Calculated properties

compound & theory & remark & result \\
\hline
trigonal SiTe$_{2}$(0001) deposited on tetragonal Sr$_{3}$SiO$_{5}$(110) & r2SCAN+rVV10 & this method failed a lab check: work of separation & work of separation per unit area 0.47 J/m² \\
interface between a-Lu$_{0.6}$Ta$_{0.4}$O$_{1.16}$N$_{0.5}$ and GaN & dielectric-dependent PBE0 & a learned potential made the glass & theoretical forbidden gap width of the dielectric 4.109 eV \\